- Hf3PtS4Te4 (space group #10), ultrathin sheet, 1 layer thick: r²SCAN+D3(BJ) E_f -0.95 eV/atom
- Ag2Cr2TiSe6 (space group #162): GGA-PBEsol E_f -0.51 eV/atom
- SrPb5Te6 (space group #162): HSE E_f -0.67 eV/atom
- LaYbO3 (space group Pnma): MACE-MPA-0 (machine-learned potential) E_f -3.02 eV/atom